{"compound": "MgB2O7H6", "space_group": "P4_2/n", "method": "r²SCAN+rVV10", "density [g/cm³]": 2.36, "energy above competing phases [meV/atom]": -8, "cohesive energy [eV/atom]": 4.88, "experiment": "MgB2O7H6 (pinnoite, P42): density 2.2 g/cm³"}
{"compound": "Co4Y3", "space_group": "Cmcm", "method": "PBE", "magnetic moment [μB/atom]": 0.00}
{"compound": "Cs2CrBr4", "space_group": "P4/mmm", "method": "PBEsol+DMFT at 600 K, paramagnetic", "largest instantaneous local moment along one axis by DMFT [μB]": 4.10, "paramagnet's largest lasting local moment along one axis by DMFT [μB]": 4.0, "gap of the paramagnet by DMFT [eV]": 2.2}
{"compound": "V2MnBr6", "space_group": "Pnn2", "method": "r²SCAN+rVV10", "formation energy [eV/atom]": -1.21}
{"compound": "W4VC5", "space_group": "P-6m2", "method": "r2SCAN", "density [g/cm³]": 13.76, "energy above competing phases [meV/atom]": 93, "cohesive energy [eV/atom]": 7.63, "states at Fermi level [per eV per atom]": 0.30}
{"compound": "InNbMo2S6", "space_group": "P-62m", "method": "r²SCAN+rVV10", "mass that the first step gives off as S [%]": 21.7}
{"compound": "CrAu2O4", "space_group": "I4_1/amd", "method": "PBE", "magnetic moment [μB/atom]": 0.00}
{"compound": "LiScP2Se6", "space_group": "P-31c", "method": "HSEsol", "calculated least direct gap [eV]": 2.67, "density [g/cm³]": 4.04, "energy above competing phases [meV/atom]": -57}
{"compound": "H2IBrO2", "space_group": "P-1", "method": "r²SCAN+D4", "magnetic moment [μB/atom]": 0.00}
{"compound": "MoLiF6", "space_group": "P-1", "method": "r²SCAN+U", "energy above competing phases [meV/atom]": -26}
{"compound": "VNbK2F6", "space_group": "I4/m", "method": "PBE", "magnetic moment [μB/atom]": 0.00}
{"compound": "LiAg2I3", "space_group": "Cmme", "method": "r²SCAN+rVV10", "density [g/cm³]": 5.36, "energy above competing phases [meV/atom]": 20, "cohesive energy [eV/atom]": 2.67}
{"compound": "AlFeRbF7", "space_group": "P4mm", "method": "r2SCAN", "volume [Å³/atom]": 14.2}
{"compound": "Sn2FeSrO6", "space_group": "P6_3/mcm", "method": "r²SCAN+U", "density [g/cm³]": 5.30, "energy above competing phases [meV/atom]": 58}
{"compound": "Fe2CuLiS4", "space_group": "Pmn2_1", "method": "r2SCAN", "calculated least direct gap [eV]": 0.96}
{"compound": "Fe3CuO6", "space_group": "R3", "method": "r2SCAN", "volume [Å³/atom]": 9.8}